Computed values

Ca4P2Te [I-42d] was studied in r2SCAN+rVV10 shifted to the HSE06 gap, where its refractive index at 589 nm (across c) equals 3.08 and its refractive index at 589 nm (along c) equals 3.11.